Relaxed structures from a DFT study of interstitial Ge at the 90° Shockley partial in Si (Fd-3m)

They can include metastable forms and reference structures, such as a clean host or a free molecule. Learned potentials proposed many of the starting structures, and made any amorphous part.

The defect in the dipole's cell (GeSi576), relaxed in r2SCAN:
577
Lattice="18.8433 -18.9121 -0.0004 21.0148 18.9121 -0.0003 0 0 15.3992" pbc="T T T"
Si 16.457 -12.99 0.031
Si 23.083 -12.994 0.043
Si 18.671 -12.205 0.031
Si 25.254 -12.16 0.042
Si 11.922 -9.863 0.021
Si 25.216 -9.829 0
Si 7.476 -6.666 0.042
Si 9.703 -5.794 0.04
Si 30.72 3.298 0.025
Si 30.715 5.745 0.027
Si 32.942 6.645 0.027
Si 26.254 9.05 0.005
Si 28.495 9.844 0.024
Si 15.155 12.197 0.001
Si 21.755 12.21 0.022
Si 17.338 13.005 0.011
Si 23.971 12.995 0.037
Si 17.247 15.357 0.038
Si 21.015 -16.153 0.084
Si 16.56 -15.35 0.061
Si 9.695 -3.377 0.062
Si 5.072 -2.751 0.094
Si 37.943 -0.39 0.122
Si 35.673 0.411 0.119
Si 35.358 2.767 0.053
Si 8.65 2.9 0.127
Si 4.346 3.567 0.093
Si 23.877 15.355 0.07
Si 19.423 16.164 0.059
Si 4.753 -0.394 0.244
Si 2.5 0.403 0.163
Si 9.098 0.622 0.525
Si 30.797 -0.209 1.207
Si 11.361 0.633 1.428
Si 15.729 -0.395 1.708
Si 13.141 -3.476 1.827
Si 15.438 -2.742 1.832
Si 28.643 -0.6 1.821
Si 22.332 -0.388 1.836
Si 17.986 0.397 1.785
Si 24.566 0.411 1.839
Si 18.275 2.746 1.832
Si 11.775 2.915 1.788
Si 13.988 3.602 1.812
Si 14.051 5.941 1.85
Si 15.287 -9.843 1.923
Si 21.937 -9.85 1.925
Si 28.518 -9.79 1.879
Si 17.518 -9.059 1.918
Si 10.81 -9.035 1.948
Si 24.132 -9.046 1.921
Si 30.729 -6.78 1.88
Si 17.545 -6.696 1.884
Si 24.137 -6.706 1.893
Si 13.078 -5.858 1.878
Si 19.774 -5.906 1.885
Si 26.341 -5.945 1.878
Si 32.879 -5.89 1.899
Si 26.375 -3.612 1.864
Si 19.872 -3.547 1.857
Si 32.793 -3.519 1.913
Si 28.591 -2.943 1.867
Si 22.101 -2.743 1.865
Si 24.938 2.75 1.872
Si 27.243 3.482 1.883
Si 20.51 3.55 1.855
Si 20.626 5.909 1.879
Si 27.327 5.859 1.908
Si 29.594 6.604 1.945
Si 16.255 6.712 1.867
Si 22.859 6.699 1.894
Si 9.687 6.805 1.868
Si 29.609 9.015 1.948
Si 16.276 9.058 1.892
Si 22.897 9.061 1.918
Si 11.904 9.816 1.876
Si 25.13 9.842 1.932
Si 18.475 9.858 1.907
Si 18.439 12.212 1.933
Si 20.64 13.003 1.947
Si 17.701 -16.142 1.991
Si 19.898 -15.35 1.999
Si 13.086 -13.017 1.96
Si 19.787 -12.996 1.962
Si 15.317 -12.214 1.952
Si 21.983 -12.202 1.962
Si 10.822 -6.629 1.953
Si 6.321 -5.893 1.97
Si 6.25 -3.52 2.005
Si 34.977 -2.759 1.965
Si 8.469 -2.651 2.021
Si 39.027 0.41 2.04
Si 31.943 2.686 2.032
Si 5.447 2.769 2.027
Si 34.188 3.524 1.98
Si 7.572 3.665 2.039
Si 7.51 5.996 1.972
Si 25.109 12.213 1.957
Si 20.54 15.359 1.978
Si 22.738 16.15 1.998
Si 1.422 -0.401 2.07
Si 34.65 -0.418 2.081
Si 5.825 0.423 2.188
Si 8.099 -0.312 2.381
Si 32.44 0.409 2.582
Si 12.369 -0.304 3.425
Si 14.659 0.408 3.607
Si 12.019 -2.647 3.742
Si 19.046 -0.399 3.728
Si 14.991 2.752 3.73
Si 10.774 3.764 3.739
Si 18.633 -9.844 3.847
Si 25.222 -9.823 3.85
Si 14.162 -9.053 3.844
Si 20.846 -9.052 3.845
Si 27.419 -9.047 3.809
Si 14.188 -6.671 3.809
Si 20.867 -6.695 3.815
Si 27.414 -6.728 3.804
Si 29.635 -6.052 3.8
Si 16.441 -5.905 3.804
Si 23.079 -5.894 3.816
Si 29.634 -3.747 3.798
Si 16.535 -3.541 3.766
Si 23.167 -3.54 3.794
Si 18.793 -2.752 3.779
Si 25.384 -2.753 3.792
Si 25.598 -0.399 3.769
Si 21.29 0.411 3.766
Si 27.833 0.35 3.771
Si 28.345 2.674 3.819
Si 21.589 2.76 3.784
Si 17.213 3.543 3.758
Si 23.851 3.551 3.803
Si 17.319 5.9 3.787
Si 23.962 5.912 3.821
Si 10.78 6.069 3.781
Si 12.998 6.747 3.78
Si 19.535 6.7 3.805
Si 26.219 6.673 3.837
Si 12.999 9.068 3.8
Si 19.57 9.058 3.828
Si 21.786 9.848 3.844
Si 15.186 9.87 3.805
Si 15.147 12.216 3.819
Si 21.02 -16.151 3.928
Si 16.564 -15.348 3.909
Si 16.459 -12.989 3.881
Si 23.087 -12.99 3.892
Si 18.673 -12.203 3.88
Si 25.258 -12.156 3.891
Si 11.923 -9.856 3.873
Si 7.475 -6.664 3.89
Si 9.703 -5.793 3.889
Si 9.694 -3.376 3.911
Si 5.075 -2.752 3.939
Si 31.757 -2.848 3.918
Si 35.365 2.759 3.914
Si 30.7 3.377 3.926
Si 4.35 3.57 3.94
Si 30.704 5.793 3.894
Si 32.942 6.655 3.886
Si 26.252 9.053 3.856
Si 28.493 9.848 3.873
Si 21.757 12.208 3.868
Si 17.336 13.007 3.857
Si 23.973 12.993 3.884
Si 17.236 15.357 3.892
Si 23.88 15.353 3.915
Si 19.419 16.161 3.901
Si 37.971 -0.392 3.969
Si 2.512 0.405 3.993
Si 35.713 0.402 3.997
Si 8.65 2.9 3.977
Si 4.76 -0.394 4.082
Si 31.306 -0.594 4.425
Si 9.096 0.622 4.375
Si 11.358 0.633 5.277
Si 29.064 -0.597 5.48
Si 15.727 -0.394 5.562
Si 17.984 0.399 5.644
Si 11.775 2.915 5.638
Si 28.518 -9.791 5.73
Si 30.734 -6.778 5.731
Si 17.55 -6.691 5.734
Si 24.158 -6.69 5.742
Si 13.078 -5.854 5.728
Si 19.781 -5.9 5.736
Si 26.363 -5.918 5.727
Si 26.422 -3.58 5.713
Si 13.139 -3.474 5.678
Si 19.882 -3.542 5.709
Si 28.64 -2.892 5.705
Si 15.435 -2.74 5.683
Si 22.115 -2.737 5.719
Si 22.361 -0.385 5.696
Si 24.605 0.412 5.712
Si 18.274 2.747 5.684
Si 24.951 2.755 5.728
Si 13.987 3.602 5.661
Si 20.51 3.552 5.71
Si 14.05 5.941 5.699
Si 20.625 5.911 5.73
Si 16.253 6.717 5.708
Si 22.859 6.7 5.749
Si 9.687 6.804 5.718
Si 16.274 9.065 5.727
Si 11.901 9.817 5.726
Si 17.717 -16.139 5.835
Si 19.909 -15.344 5.844
Si 13.097 -13.016 5.811
Si 19.795 -12.989 5.809
Si 15.323 -12.207 5.801
Si 21.991 -12.194 5.81
Si 15.293 -9.838 5.772
Si 21.947 -9.84 5.774
Si 17.523 -9.054 5.768
Si 10.811 -9.027 5.8
Si 24.142 -9.033 5.771
Si 10.822 -6.623 5.804
Si 32.917 -5.974 5.772
Si 6.32 -5.892 5.82
Si 32.865 -3.645 5.81
Si 34.998 -2.759 5.829
Si 27.255 3.495 5.755
Si 34.19 3.526 5.831
Si 27.328 5.871 5.767
Si 7.51 5.996 5.822
Si 29.589 6.636 5.808
Si 29.605 9.036 5.803
Si 22.896 9.062 5.769
Si 25.13 9.842 5.785
Si 18.476 9.855 5.752
Si 18.443 12.207 5.776
Si 25.108 12.213 5.807
Si 20.643 13 5.792
Si 20.543 15.354 5.82
Si 22.742 16.148 5.841
Si 6.25 -3.519 5.854
Si 8.468 -2.651 5.87
Si 1.458 -0.399 5.904
Si 39.084 0.418 5.865
Si 31.967 2.659 5.857
Si 5.445 2.769 5.876
Si 7.571 3.665 5.889
Si 34.672 -0.406 5.95
Si 5.82 0.422 6.037
Si 8.094 -0.312 6.23
Si 32.401 0.329 6.184
Si 12.363 -0.303 7.275
Si 28.109 0.294 7.523
Si 14.651 0.41 7.456
Si 29.642 -6.035 7.649
Si 29.657 -3.728 7.642
Si 16.537 -3.538 7.614
Si 23.199 -3.525 7.64
Si 18.795 -2.748 7.626
Si 25.423 -2.728 7.635
Si 12.017 -2.646 7.593
Si 19.059 -0.396 7.581
Si 25.776 -0.387 7.572
Si 21.312 0.41 7.62
Si 14.989 2.753 7.58
Si 21.597 2.761 7.636
Si 17.209 3.548 7.606
Si 10.772 3.761 7.589
Si 17.316 5.906 7.633
Si 10.779 6.066 7.63
Si 12.996 6.747 7.63
Si 16.472 -12.98 7.727
Si 23.089 -12.988 7.741
Si 18.684 -12.194 7.728
Si 25.259 -12.152 7.741
Si 11.931 -9.847 7.721
Si 18.642 -9.835 7.696
Si 25.226 -9.818 7.699
Si 14.168 -9.045 7.693
Si 20.855 -9.042 7.694
Si 27.421 -9.039 7.658
Si 7.472 -6.657 7.743
Si 14.192 -6.666 7.658
Si 20.881 -6.685 7.663
Si 27.424 -6.718 7.653
Si 16.444 -5.9 7.653
Si 23.096 -5.88 7.663
Si 9.701 -5.79 7.741
Si 31.802 -2.88 7.747
Si 28.407 2.654 7.654
Si 30.74 3.399 7.743
Si 23.86 3.548 7.657
Si 30.723 5.806 7.731
Si 23.964 5.911 7.675
Si 19.533 6.702 7.655
Si 26.221 6.673 7.696
Si 32.957 6.669 7.732
Si 12.999 9.068 7.65
Si 19.569 9.059 7.677
Si 26.252 9.054 7.712
Si 15.2 9.833 7.664
Si 21.785 9.85 7.694
Si 28.49 9.857 7.729
Si 15.177 12.162 7.685
Si 21.756 12.209 7.717
Si 17.352 12.994 7.706
Si 23.972 12.995 7.734
Si 17.265 15.343 7.737
Si 19.442 16.157 7.749
Si 21.02 -16.15 7.779
Si 16.583 -15.338 7.753
Si 9.692 -3.374 7.762
Si 5.074 -2.752 7.79
Si 38.052 -0.389 7.786
Si 2.513 0.406 7.848
Si 35.839 0.422 7.787
Si 35.395 2.766 7.752
Si 8.647 2.899 7.827
Si 4.35 3.571 7.79
Si 23.879 15.354 7.764
Si 4.76 -0.393 7.935
Si 31.377 -0.598 8.074
Si 9.089 0.62 8.227
Si 11.353 0.631 9.129
Si 29.215 -0.579 9.416
Si 15.723 -0.393 9.407
Si 13.139 -3.473 9.527
Si 15.435 -2.739 9.531
Si 22.429 -0.387 9.526
Si 17.977 0.403 9.484
Si 24.709 0.394 9.525
Si 18.271 2.752 9.531
Si 11.772 2.913 9.489
Si 13.985 3.601 9.512
Si 14.049 5.94 9.55
Si 15.339 -12.194 9.647
Si 15.301 -9.827 9.62
Si 21.951 -9.836 9.623
Si 28.519 -9.793 9.577
Si 10.812 -9.026 9.648
Si 17.53 -9.046 9.616
Si 24.146 -9.026 9.62
Si 30.735 -6.774 9.579
Si 17.555 -6.685 9.581
Si 24.168 -6.68 9.591
Si 32.928 -5.995 9.611
Si 13.078 -5.854 9.578
Si 19.786 -5.895 9.582
Si 26.374 -5.899 9.575
Si 32.88 -3.675 9.643
Si 26.451 -3.555 9.562
Si 19.888 -3.537 9.551
Si 28.677 -2.862 9.558
Si 22.123 -2.733 9.556
Si 24.978 2.743 9.571
Si 32.018 2.681 9.647
Si 27.284 3.459 9.591
Si 20.508 3.555 9.556
Si 27.343 5.846 9.612
Si 20.623 5.913 9.58
Si 29.597 6.63 9.649
Si 16.256 6.705 9.565
Si 22.857 6.702 9.598
Si 9.686 6.803 9.567
Si 16.282 9.046 9.588
Si 22.894 9.064 9.62
Si 11.901 9.82 9.575
Si 25.127 9.846 9.636
Si 18.479 9.851 9.606
Si 18.449 12.202 9.629
Si 20.647 12.999 9.646
Si 17.717 -16.137 9.686
Si 19.91 -15.343 9.697
Si 13.118 -12.997 9.655
Si 19.797 -12.987 9.66
Si 21.992 -12.191 9.66
Si 10.823 -6.623 9.653
Si 6.317 -5.89 9.674
Si 6.246 -3.517 9.708
Si 35.012 -2.772 9.658
Si 8.465 -2.651 9.723
Si 34.832 -0.405 9.706
Si 32.657 0.395 9.659
Si 39.085 0.419 9.727
Si 5.442 2.769 9.728
Si 34.222 3.551 9.667
Si 7.569 3.663 9.739
Si 7.509 5.995 9.671
Si 29.608 9.032 9.651
Si 25.106 12.216 9.659
Si 20.553 15.354 9.673
Si 22.748 16.15 9.695
Si 1.458 -0.398 9.765
Si 5.813 0.421 9.893
Si 8.089 -0.312 10.085
Si 12.364 -0.304 11.125
Si 14.653 0.409 11.306
Si 12.017 -2.647 11.443
Ge 31.4 -0.497 11.394
Si 19.061 -0.396 11.409
Si 28.139 0.275 11.394
Si 21.314 0.409 11.43
Si 14.989 2.753 11.429
Si 10.772 3.762 11.439
Si 18.639 -9.837 11.545
Si 25.224 -9.821 11.548
Si 14.169 -9.046 11.541
Si 20.852 -9.045 11.543
Si 27.42 -9.041 11.504
Si 14.192 -6.667 11.507
Si 20.877 -6.687 11.51
Si 27.422 -6.72 11.498
Si 29.639 -6.028 11.499
Si 16.445 -5.9 11.501
Si 23.089 -5.884 11.51
Si 29.664 -3.719 11.495
Si 16.539 -3.538 11.461
Si 23.187 -3.527 11.482
Si 31.811 -2.862 11.538
Si 18.797 -2.748 11.469
Si 25.404 -2.73 11.474
Si 25.781 -0.389 11.461
Si 28.419 2.64 11.516
Si 21.598 2.76 11.476
Si 17.209 3.546 11.459
Si 23.863 3.545 11.489
Si 17.317 5.903 11.491
Si 23.966 5.907 11.517
Si 10.778 6.067 11.48
Si 12.995 6.747 11.48
Si 19.533 6.702 11.507
Si 26.224 6.666 11.533
Si 12.998 9.068 11.499
Si 19.568 9.059 11.532
Si 15.2 9.828 11.517
Si 21.784 9.851 11.547
Si 15.178 12.157 11.533
Si 21.016 -16.151 11.633
Si 16.579 -15.34 11.606
Si 16.47 -12.981 11.578
Si 23.086 -12.99 11.592
Si 18.682 -12.196 11.579
Si 25.257 -12.154 11.59
Si 11.931 -9.849 11.569
Si 7.473 -6.664 11.595
Si 9.702 -5.792 11.591
Si 9.692 -3.376 11.613
Si 5.072 -2.75 11.645
Si 35.819 0.419 11.649
Si 35.388 2.767 11.601
Si 30.752 3.372 11.559
Si 4.347 3.569 11.642
Si 30.731 5.786 11.564
Si 32.958 6.666 11.574
Si 26.254 9.048 11.556
Si 28.494 9.848 11.579
Si 21.755 12.211 11.573
Si 17.351 12.993 11.556
Si 23.971 12.997 11.588
Si 17.267 15.343 11.577
Si 23.877 15.356 11.621
Si 19.442 16.158 11.6
Si 38.038 -0.388 11.652
Si 2.498 0.404 11.714
Si 8.647 2.899 11.677
Si 4.751 -0.393 11.795
Si 9.091 0.621 12.077
Si 11.355 0.632 12.979
Si 15.731 -0.395 13.254
Si 17.99 0.397 13.327
Si 24.606 0.405 13.339
Si 32.567 0.402 13.266
Si 11.773 2.914 13.338
Si 28.516 -9.792 13.426
Si 30.728 -6.776 13.426
Si 17.551 -6.69 13.431
Si 24.133 -6.715 13.44
Si 26.332 -5.957 13.422
Si 13.078 -5.857 13.427
Si 19.781 -5.9 13.431
Si 32.881 -3.673 13.439
Si 26.35 -3.632 13.401
Si 13.14 -3.476 13.376
Si 19.881 -3.542 13.4
Si 28.551 -2.978 13.403
Si 15.438 -2.741 13.38
Si 22.113 -2.738 13.403
Si 28.907 -0.689 13.429
Si 22.361 -0.386 13.361
Si 18.275 2.747 13.38
Si 24.955 2.745 13.416
Si 27.264 3.469 13.422
Si 13.986 3.602 13.362
Si 20.512 3.55 13.401
Si 14.049 5.941 13.4
Si 20.625 5.909 13.428
Si 16.254 6.713 13.421
Si 22.86 6.698 13.443
Si 9.685 6.804 13.417
Si 16.276 9.059 13.45
Si 11.898 9.819 13.425
Si 17.704 -16.142 13.542
Si 13.106 -13.002 13.503
Si 19.787 -12.996 13.512
Si 15.33 -12.201 13.498
Si 21.983 -12.204 13.511
Si 21.935 -9.853 13.473
Si 15.296 -9.834 13.47
Si 17.525 -9.052 13.466
Si 24.128 -9.052 13.469
Si 10.811 -9.034 13.497
Si 10.823 -6.628 13.503
Si 32.92 -5.997 13.454
Si 6.319 -5.892 13.523
Si 35.009 -2.777 13.501
Si 34.74 -0.423 13.541
Si 31.991 2.68 13.487
Si 34.204 3.547 13.516
Si 27.336 5.849 13.455
Si 7.508 5.995 13.521
Si 29.602 6.599 13.493
Si 29.611 9.013 13.5
Si 22.896 9.061 13.468
Si 25.129 9.842 13.482
Si 18.475 9.856 13.459
Si 18.442 12.209 13.485
Si 25.107 12.213 13.508
Si 20.64 13.003 13.5
Si 20.541 15.359 13.53
Si 19.9 -15.35 13.55
Si 6.248 -3.518 13.558
Si 8.466 -2.651 13.573
Si 1.431 -0.4 13.633
Si 39.042 0.411 13.606
Si 5.443 2.769 13.578
Si 7.57 3.664 13.59
Si 22.739 16.151 13.551
Si 5.816 0.422 13.744
Si 8.092 -0.312 13.935
Si 31.029 -0.739 14.462
Si 12.37 -0.304 14.973
Si 27.792 0.299 15.248
Si 14.66 0.407 15.153
Si 27.4 -6.738 15.35
Si 29.585 -3.766 15.332
Si 16.536 -3.542 15.312
Si 23.155 -3.547 15.34
Si 31.713 -2.882 15.294
Si 18.795 -2.753 15.321
Si 25.368 -2.766 15.331
Si 12.02 -2.647 15.292
Si 19.052 -0.4 15.266
Si 25.561 -0.41 15.294
Si 21.298 0.409 15.291
Si 14.991 2.752 15.278
Si 21.591 2.759 15.327
Si 17.213 3.543 15.307
Si 23.853 3.547 15.34
Si 10.774 3.764 15.289
Si 17.319 5.9 15.34
Si 10.779 6.07 15.33
Si 12.997 6.748 15.329
Si 12.998 9.069 15.349
Si 18.63 -9.846 15.397
Si 14.161 -9.057 15.392
Si 20.843 -9.055 15.394
Si 27.412 -9.055 15.357
Si 14.188 -6.674 15.357
Si 20.862 -6.699 15.363
Si 29.622 -6.068 15.357
Si 16.441 -5.906 15.351
Si 23.072 -5.901 15.362
Si 28.343 2.625 15.357
Si 23.964 5.909 15.367
Si 19.535 6.7 15.355
Si 26.221 6.67 15.379
Si 19.569 9.059 15.381
Si 21.785 9.85 15.395
Si 15.19 9.857 15.376
